Task: estimate the an independent-particle absorption spectrum (r²SCAN, shifted to HSE06's gap) result for CuPSe₄ (space group C2/c, no. 15) (gap: HSE06, wavelength: 589, thickness: 500).
Answer: computed optical absorption edge minus bandgap 0.08 eV, spread in the absorption edge across light polarizations 0.10 eV, absorption coefficient at 589 nm 30.43 per μm, theoretical maximum solar cell efficiency for a film 500 nm thick 30.2 %, refractive index at a wavelength of 589 nm 3.49 and double refraction for 589 nm light 2.074